Computed values

Compound & Space group & Case & Functional & Remark & Result \\
\hline
InAl3 & Cmmm & - & r²SCAN & - & D(E) averaged from about 0.2 eV below to about 0.2 eV above E$_F$ 0.393 states/eV per atom; ħω_p (directional average) 12.00 eV; mean ρ$_0$ × λ over crystal directions 5.521 10⁻¹⁶ Ω m² \\
Ti$_4$Ru$_3$Ag & Pmmm, #47 & - & HSE12s+SOC & - & D(E) averaged from about 0.2 eV below to about 0.2 eV above E$_F$ 0.530 states/eV per atom \\
CaCu2P2 & P-3m1 & - & DFT-LDA & - & D(E) averaged from about 0.2 eV below to about 0.2 eV above E$_F$ 0.670 states/eV per atom \\
Ga$_5$N$_3$As$_2$ & R3m, #160 & cell parameters taken from Ga$_5$N$_3$P$_2$ & AM05 & - & D(E) averaged from about 0.2 eV below to about 0.2 eV above E$_F$ 0.078 states/eV per atom \\
fcc Cu & - & uniaxially strained by -2% along [001] & HSE & - & D(E) averaged from about 0.2 eV below to about 0.2 eV above E$_F$ 0.223 states/eV per atom; mean Fermi speed 14.54 10⁵ m/s \\
CaLaIrIn & Amm2 & - & r²SCAN & - & D(E) averaged from about 0.2 eV below to about 0.2 eV above E$_F$ 0.579 states/eV per atom; mean Fermi speed 3.804 10⁵ m/s; ħω_p (directional average) 3.282 eV; mean ρ$_0$ × λ over crystal directions 21.52 10⁻¹⁶ Ω m² \\
V$_2$Ni & Fmmm, #69 & - & HSE & - & D(E) averaged from about 0.2 eV below to about 0.2 eV above E$_F$ 0.680 states/eV per atom; mean Fermi speed 4.513 10⁵ m/s \\
Au$_2$Ge$_2$BiSb & Pm, #6 & uniaxially strained by +1% along [001] & HSEsol & doubtful: it relaxed to a cell whose proportions differ from the given one's by over 8% & D(E) averaged from about 0.2 eV below to about 0.2 eV above E$_F$ 0.382 states/eV per atom; E$_{strain}$ 0.404 meV atom⁻¹; stress along the uniaxial loading direction (positive for tension) 0.609 GPa \\
NbPtCu$_4$ & F$\bar{4}$3m, #216 & - & HSE & - & D(E) averaged from about 0.2 eV below to about 0.2 eV above E$_F$ 0.423 states/eV per atom \\
Sr$_2$NiO$_2$F$_2$ & I4/mmm, #139 & - & r²SCAN & - & D(E) averaged from about 0.2 eV below to about 0.2 eV above E$_F$ 0.260 states/eV per atom; spin polarization near the Fermi level -66.56 %; largest local spin magnetic moment μ$_{spin}$ 1.014 Bohr magnetons \\
LaNi$_3$Cu$_2$ & P6/mmm, #191 & +2.4% equibiaxial strain in (0001) & HSE & - & D(E) averaged from about 0.2 eV below to about 0.2 eV above E$_F$ 0.315 states/eV per atom; E$_{strain}$ 11.82 meV atom⁻¹; mean in-plane stress (negative in compression) 5.048 GPa \\
Sn$_2$Ge$_3$C & P3m1, #156 & +2.4% biaxial (10$\bar{1}$0) strain at constant perpendicular cell length & HISS & - & D(E) averaged from about 0.2 eV below to about 0.2 eV above E$_F$ 0.065 states/eV per atom; E$_{strain}$ 15.61 meV atom⁻¹; mean in-plane stress (negative in compression) 4.521 GPa \\
Na2Ga2S3Se & R3m & - & vdW-DF3-opt2 & - & D(E) averaged from about 0.2 eV below to about 0.2 eV above E$_F$ 0.692 states/eV per atom \\
CdSn2Se2Te & P3m1 & - & r2SCAN-L & - & D(E) averaged from about 0.2 eV below to about 0.2 eV above E$_F$ 0.024 states/eV per atom \\
ZrTiTe4 & P2/m & - & r2SCAN+rVV10 & doubtful & D(E) averaged from about 0.2 eV below to about 0.2 eV above E$_F$ 0.303 states/eV per atom \\
CaAuSb & P6$_3$mc, #186 & uniaxially strained by -1.2% along [1$\bar{1}$00] & sX-LDA & - & D(E) averaged from about 0.2 eV below to about 0.2 eV above E$_F$ 0.043 states/eV per atom \\
V3MoSi2 & Cmmm & on the lattice of Ti3MoSi2 & mBEEF & - & D(E) averaged from about 0.2 eV below to about 0.2 eV above E$_F$ 0.920 states/eV per atom \\
gamma-TiCu & - & +3% shear deformation between [100] and [001] & HISS & - & D(E) averaged from about 0.2 eV below to about 0.2 eV above E$_F$ 0.399 states/eV per atom; mean Fermi speed 4.993 10⁵ m/s; E$_{strain}$ 2.985 meV atom⁻¹; shear component of the stress tensor 2.465 GPa \\
TaZnGaGe & I$\bar{4}$m2, #119 & - & HSE & - & D(E) averaged from about 0.2 eV below to about 0.2 eV above E$_F$ 0.303 states/eV per atom; mean Fermi speed 4.712 10⁵ m/s; G$_H$ 81.60 GPa; Young's modulus (Voigt–Reuss–Hill average) 204.9 GPa; elastic stiffness constant C$_{11}$ 245.4 GPa; elastic stiffness constant C$_{12}$ 136.1 GPa \\
Hf$_3$ZrSn$_2$ & P$\bar{4}$m2, #115 & -0.5% equibiaxial strain in (001) & GGA-PBEsol & - & D(E) averaged from about 0.2 eV below to about 0.2 eV above E$_F$ 0.663 states/eV per atom; E$_{strain}$ 0.614 meV atom⁻¹; mean in-plane stress (negative in compression) -0.793 GPa \\
cubic TiC & - & uniaxially strained by +1.5% along [001] & DFT-LDA & - & D(E) averaged from about 0.2 eV below to about 0.2 eV above E$_F$ 0.146 states/eV per atom; E$_{strain}$ 3.464 meV atom⁻¹; stress along the uniaxial loading direction (positive for tension) 7.533 GPa \\
WPtNi & I4mm, #107 & - & r2SCAN+rVV10 & - & D(E) averaged from about 0.2 eV below to about 0.2 eV above E$_F$ 0.845 states/eV per atom; mean Fermi speed 3.833 10⁵ m/s; ħω_p (directional average) 5.811 eV; in-plane Drude plasma frequency 6.338 eV; c-axis Drude plasma frequency 4.581 eV; mean ρ$_0$ × λ over crystal directions 7.258 10⁻¹⁶ Ω m² \\
Fe$_2$Ni$_3$Pd & P4/mmm, #123 & - & HSE & doubtful: it relaxed to a cell whose proportions differ from the given one's by over 8% & D(E) averaged from about 0.2 eV below to about 0.2 eV above E$_F$ 0.362 states/eV per atom; spin polarization near the Fermi level -43.62 %; largest local spin magnetic moment μ$_{spin}$ 3.450 Bohr magnetons \\
LaRh$_2$B$_2$P & I4/mmm, #139 & - & WC & - & D(E) averaged from about 0.2 eV below to about 0.2 eV above E$_F$ 0.113 states/eV per atom \\
Ni$_2$Ru$_3$ & R$\bar{3}$m, #166 & cell parameters taken from Ni$_2$Cu$_3$ & GGA-PBEsol & - & D(E) averaged from about 0.2 eV below to about 0.2 eV above E$_F$ 1.239 states/eV per atom \\
MnFe$_2$Co$_3$ & P4/mmm, #123 & - & HSE & - & D(E) averaged from about 0.2 eV below to about 0.2 eV above E$_F$ 0.223 states/eV per atom; spin polarization near the Fermi level -11.43 %; G$_H$ 115.8 GPa; Young's modulus (Voigt–Reuss–Hill average) 272.8 GPa; elastic stiffness constant C$_{11}$ 255.5 GPa; elastic stiffness constant C$_{12}$ 85.61 GPa \\
InSH & P$\bar{6}$m2, #187 & cell parameters taken from ScSH & WC & - & D(E) averaged from about 0.2 eV below to about 0.2 eV above E$_F$ 0.290 states/eV per atom; mean Fermi speed 5.697 10⁵ m/s \\
GaAl3NAs3 & R3m & - & GGA-PBEsol & - & D(E) averaged from about 0.2 eV below to about 0.2 eV above E$_F$ 0.077 states/eV per atom \\
ScAg$_5$ & P4/mmm, #123 & - & HSE & - & D(E) averaged from about 0.2 eV below to about 0.2 eV above E$_F$ 0.363 states/eV per atom \\
TiCrNiAl & F$\bar{4}$3m, #216 & uniaxially strained by -1.2% along [001] & WC & - & D(E) averaged from about 0.2 eV below to about 0.2 eV above E$_F$ 1.730 states/eV per atom; mean Fermi speed 1.281 10⁵ m/s; spin polarization near the Fermi level -64.82 %; largest local spin magnetic moment μ$_{spin}$ 1.373 Bohr magnetons \\
HfZrZn & P6$_3$/mmc, #194 & cell parameters taken from HfZrAl & r2SCAN+rVV10 & - & D(E) averaged from about 0.2 eV below to about 0.2 eV above E$_F$ 1.213 states/eV per atom \\
Y$_5$C & R$\bar{3}$m, #166 & cell parameters taken from La$_5$C & r2SCAN+SOC & - & D(E) averaged from about 0.2 eV below to about 0.2 eV above E$_F$ 1.312 states/eV per atom \\